## In₂MgSSeTe₂ (P1)
r²SCAN+D4 results
remark: doubtful: it includes the strain energy of another functional's geometry
ΔE_mix vs. C2 MgIn₂Se₂Te₂ and C2 MgIn₂S₂Te₂: 0.352 meV/atom